Calculated properties

With HSE06 ΔSCF on r2SCAN+rVV10 geometries, we obtain for a surface O atom (bonded to Si, and to Hf of the adsorbate; 0.2 Å above the adsorbate-free surface's top heavy atom) beside the adsorbed product of the step O-H* + Hf(MeCp)2Me(OMe) → O-Hf(MeCp)2Me* + MeOH on α-cristobalite SiO2(101) surface with 4.9 single silanol groups per nm² (at a coverage of 0.61/nm²) (remark: its lab check passed, but had no case like this; the product may have lower forms) a BE(O 1s) relative to E_vac of the surface prior to adsorption (single-line experimental calibration) of 536.38 eV and an E_B(O 1s) − E_B(substrate O 1s) of -1.57 eV.
Calculations on an O atom (bonded to C, and to Ga of the surface; accepting an H bond from O) of intact adsorbed hexafluoroacetylacetone (enol) on amorphous InGaZnO4 with a surface OH density of 6.9 nm⁻² (at a coverage of 0.86/nm²) with r2SCAN ΔSCF on r2SCAN+rVV10 geometries (remark: its lab check passed, but had no case like this; one small patch, and a learned potential made the glass; the surface is metastable, as it has a lower form; at best metastable, as a reacted form is lower; a bond of the surface opens) yield a BE(O 1s) relative to E_vac of the surface prior to adsorption (single-line experimental calibration) of 536.89 eV, an E_B(O 1s) − E_B(substrate O 1s) of 2.35 eV, an O 1s XPS shift due to initial-state effects, measured from the substrate's own peak of 1.08 eV and a screening component of the substrate-referenced oxygen 1s binding-energy shift of 1.27 eV.
With PBEsol ΔSCF on r2SCAN+rVV10 geometries, we obtain for a surface O atom (bonded to H and Hf, and to Hf of the adsorbate; donating an H bond to I; 0.1 Å above the adsorbate-free surface's top heavy atom) beside reacted HfI4 (split into HfI3 (on Hf and O) and I (on Hf)) on monoclinic HfO2(-111) hydroxylated to 2.3 bridged and 2.3 terminal OH groups/nm² (at a coverage of 0.76/nm²) (remark: its lab check passed, but had no case like this; other products may be lower) a BE(O 1s) relative to E_vac of the surface prior to adsorption (single-line experimental calibration) of 536.54 eV and an E_B(O 1s) − E_B(substrate O 1s) of 1.19 eV.
With PBEsol ΔSCF on r2SCAN+rVV10 geometries, we obtain for an O atom (bonded to H and C) of intact adsorbed HCOOH on clean α-Al2O3(0001) surface (at a coverage of 0.73/nm²) (remark: at best metastable, as a reacted form is lower; less sure, as electrons probably drifted into a level that the hole pulls down) a BE(O 1s) relative to E_vac of the surface prior to adsorption (single-line experimental calibration) of 541.23 eV and an E_B(O 1s) − E_B(substrate O 1s) of 5.76 eV.
With PBEsol ΔSCF on r2SCAN+rVV10 geometries, we obtain for a surface O atom (bonded to 2 Ti and 4 Sr; 2.0 Å below the surface's top heavy atom; one of 16 alike) of bare tetragonal SrTiO3(001), SrO-ended (remark: its lab check passed, but had no case like this; the real surface's full reconstruction is left out) an O 1s core ionization energy (vacuum-level reference, calibrated using one measured peak) of 532.45 eV and an E_B(O 1s) − E_B(substrate O 1s) of 0.69 eV.
Calculations on an O atom (in HO4Ru; bonded to Ru; one of 2 alike) of reacted RuO4 (turned into HO4Ru (with H from the slab, on Ru)) on Ru(0001), with a full layer of H in fcc hollows (coverage 0.99 per nm²) with PBEsol ΔSCF on r2SCAN+rVV10 geometries (remark: its lab check passed, but had no case like this; other products may be lower) yield a BE(O 1s) relative to the Fermi edge with single-line experimental calibration of 529.53 eV.
Calculations on an O atom (in C3H6O2; bonded to H and C) of reacted EtCOOH (inserted into a surface Si-Si bond) on Si(100)-2×1 surface saturated with H–Si–Si–OH dimers, all oriented the same way within a row (at a coverage of 0.85/nm²) with PBEsol ΔSCF on r2SCAN+rVV10 geometries (remark: other products may be lower) yield a BE(O 1s) relative to E_vac of the surface prior to adsorption (single-line experimental calibration) of 537.17 eV.
Calculations on an O atom (in OH; bonded to H, and to Si of the surface; donating an H bond to N) of reacted acetic acid (split into C2H3O (on N and Si) and OH (on Si)) on bare β-Si3N4 (0001) surface (at a coverage of 0.67/nm²) with HSE06 ΔSCF on r2SCAN+rVV10 geometries (remark: its lab check passed, but had no case like this; the surface is metastable, as it has a lower form; other products may be lower) yield a BE(O 1s) relative to E_vac of the surface prior to adsorption (single-line experimental calibration) of 537.31 eV.